Ru2HfAl [P4/mmm] was studied in r²SCAN, where its CIELAB lightness L* equals 69, its CIELAB a* (+ red, − green) equals -2, its b* equals -4 and its CIE 1976 a,b chroma equals 5.
Within r²SCAN, As3Cu4SbSr2 [P-4m2] is found to have a CIELAB lightness L* of 64, a CIELAB a* (+ red, − green) of -3, a b* of -10 and a CIE 1976 a,b chroma of 11.
Within r²SCAN, BaInPd [C2/m] is found to have a CIELAB lightness L* of 79, a CIELAB a* (+ red, − green) of 0.00, a b* of 10 and a CIE 1976 a,b chroma of 10.
Ga3Ge2PdScY2 [Amm2] was studied in r²SCAN, where its CIELAB lightness L* equals 77, its CIELAB a* (+ red, − green) equals 3, its b* equals -4 and its CIE 1976 a,b chroma equals 5.